When Hf2ZrC3 (110) (I4/mmm, tetragonal) (6.9 Å thick film) is calculated with vdW-DF3-opt2, the work function is 4.1 eV.

When BaIn2Ga (010) (Amm2, orthorhombic) (5.0 Å thick film) is calculated with hybrid DFT (HSE06), the work function is 3.3 eV.

When Au3In3Sb (0001) (R-3, rhombohedral) (11.2 Å thick film) is calculated with DFT (r2SCAN), the work function is 4.3 eV.

We ran DFT (r2SCAN) on Pd7Al3 (110) (C2/m, monoclinic) (11.6 Å thick film) and found that its work function is 4.6 eV.

When a (010) film of TiCoNi2Al2 (about 12 Å thick (on the ordered crystal's own axes), with Ge for the outermost Al) is calculated with MS1, the work function is 4.7 eV.

When Pd2PtGe2 (100) (Cmc2_1, orthorhombic) (5.7 Å thick film) is calculated with hybrid DFT (HSE06), the work function is 4.8 eV.

We ran DFT (LDA) on HfMnIrRh (110) (F-43m, cubic) (6.6 Å thick film) and found that its work function is 4.5 eV.

We ran hybrid DFT (HSE06) on Ni2AuIn2 (100) (P4/mbm, tetragonal) (3.4 Å thick film) (remark: doubtful: the k-mesh, or the interpolation on it, may be too coarse) and found that its work function is 4.1 eV.

When FeCo4Pt5 (110) (Pmmm, orthorhombic) (6.5 Å thick film) is calculated with DFT-PBEsol, the work function is 5.3 eV.

We ran DFT (LDA) on the (101) surface of Hf4TiZn5 (P4/mmm) (9.5 Å film) and found that its work function is 3.6 eV.

We ran DFT (r2SCAN) on YNiAl2 (100) (Cmmm, orthorhombic) (4.2 Å thick film) and found that its work function is 3.8 eV.

We ran hybrid DFT (HSE06) on the (101) surface of Hf5RhSb2 (I4/mcm) (4.9 Å film) and found that its work function is 4.1 eV.

When ScTaGa (100) (P4/nmm, tetragonal) (9.7 Å thick film) is calculated with BEEF-vdW, the work function is 3.8 eV.

When a (10-10) film of Sc3Ru2Ir (about 8 Å thick ({211} on the underlying cubic axes), with Pt for the outermost Ir) is calculated with DFT (r2SCAN), the work function is 3.6 eV.

When Ta8Co (110) (I4/mmm, tetragonal) (6.8 Å thick film) is calculated with r2SCAN+rVV10, the work function is 5.0 eV.

When Zr5GaSn2 (101) (I4/mcm, tetragonal) (12.2 Å thick film) is calculated with DFT (r2SCAN), the work function is 3.6 eV.

We ran DFT-PBEsol on LaRhIn2 (001) (Cmcm, orthorhombic) (15.8 Å thick film) and found that its work function is 4.0 eV.

We ran DFT-PBEsol on TaW2Mo (010) (Immm, orthorhombic) (8.9 Å thick film) and found that its work function is 4.7 eV.

We ran hybrid DFT (HSE06) on the (10-10) surface of Sr2Au3Al6 (P-62m) (6.9 Å film) and found that its work function is 3.4 eV.

We ran DFT-PBEsol on NbPtPd4 (100) (Cmmm, orthorhombic) (5.9 Å thick film) and found that its work function is 4.8 eV.

We ran DFT (LDA) on Pt3Ni (110) (Pmmm, orthorhombic) (8.8 Å thick film) and found that its work function is 5.7 eV.

When Ta8Sn (110) (I4/mmm, tetragonal) (6.9 Å thick film) is calculated with HSE12s, the work function is 4.9 eV.

When Ru4FeGa5 (110) (P4/mmm, tetragonal) (6.3 Å thick film) is calculated with DFT-PBEsol, the work function is 4.8 eV.

When a (001) film of Ni5SnAs2 (ca. 11 Å thick, in the ordered crystal's own setting, outermost As sites occupied by Sb) is calculated with DFT (r2SCAN), the work function is 4.7 eV.

When the (100) surface of Ti2Mo3 (C2/m) (12.7 Å film) is calculated with WC, the work function is 3.5 eV.

We ran PBEsol+SOC on a (001) film of Pd4Ni (~9 Å thick ({100} of the parent cubic lattice), outermost Pd replaced by Li) and found that its work function is 3.0 eV.

We ran DFT (r2SCAN) on the (010) surface of Hf4TiC2N3 (Immm) (9.0 Å film) and found that its work function is 2.7 eV.

When a (100) film of BaAgSb (about 7 Å thick (on the ordered crystal's own axes)) is calculated with DFT (r2SCAN), the work function is 3.3 eV.

We ran DFT-PBEsol on Th2NBiO (100) (I-4m2, tetragonal) (8.1 Å thick film) and found that its work function is 2.9 eV.

We ran BEEF-vdW on the (010) surface of HfPt3Pd4 (Immm) (9.9 Å film) and found that its work function is 5.1 eV.

When the (311) surface of IrSn2 (Fm-3m) (3.8 Å film) is calculated with DFT (r2SCAN), the work function is 4.3 eV.

We ran r2SCAN+rVV10 on the (11-20) surface of Ti2CSb (R-3m) (6.4 Å film) and found that its work function is 4.0 eV.